{"compound": "(0001) Fe4AlSi3 surface", "space_group": "R3, rhombohedral", "method": "r2SCAN", "surface formation energy [J m-2]": 2.30}
{"compound": "ZnB6N6", "space_group": "Cm, monoclinic", "method": "HSE06", "calculated smallest direct band-gap energy Eg,dir [eV]": 2.43}
{"compound": "Nd3Cu2Hf(PO4)(SO4)3(TeO3)4", "space_group": "P1, triclinic", "method": "r²SCAN+U", "heat of formation [eV per atom]": -2.12}
{"compound": "ZrCoAl5", "space_group": "P4/mmm, tetragonal", "method": "r2SCAN", "incompressibility [GPa]": 121}
{"compound": "LiFePO4", "space_group": "Pnma", "system": "(101) surface", "method": "r2SCAN", "valence band maximum below the vacuum level [eV]": 3.16}
{"compound": "CaThGe3O9", "space_group": "R-3, rhombohedral", "method": "r²SCAN, harmonic", "min ω_opt(Γ) (r2SCAN, < 0 if imaginary) [cm-1]": 69, "ω_max(Γ) (r2SCAN, no LO-TO splitting) [cm-1]": 736, "softest cell-doubling zone-boundary phonon in r2SCAN (imaginary frequencies given as negative) [cm-1]": 32, "largest-magnitude imaginary frequency in the r2SCAN phonon spectrum (shown as negative, 0 if none) [cm-1]": 0, "max. phonon freq. (r2SCAN) [cm-1]": 743, "average phonon frequency (r2SCAN) [cm-1]": 384}
{"compound": "K3Co12Ge2As34", "space_group": "C2/m, monoclinic", "system": "H interstitial defect (H_i)", "method": "r2SCAN", "Eb of one added H atom [eV]": -0.98, "V(host + one H atom) − V(host) [Å³]": 6.1, "change in total cell magnetisation on addition of one hydrogen atom [μB]": 1.28}
{"compound": "Ba2La8Al2Sb2O3", "space_group": "I4/mmm, tetragonal", "method": "r²SCAN+rVV10", "surface energy of the most stable facet and termination [J m-2]": 0.44, "work function Φ for the most stable facet and termination [eV]": 1.91}